DFT results

With LAK on r2SCAN geometries, we obtain for an O atom (bonded to 4 Zn; 2.98 Å from the defect) at an O vacancy holding two H (charge +2; as one H on metal and a hydroxyl; the missing O was bonded to 3 In and 1 Zn; nearest metals In at 2.0 Å, In at 2.3 Å, In at 2.4 Å, Zn at 2.4 Å and Zn at 3.0 Å) in non-crystalline InGaZnO4 (remark: such values missed their lab check; a learned potential made the glass) a ¹⁷O NMR quadrupolar coupling parameter C_Q of 3.31 MHz.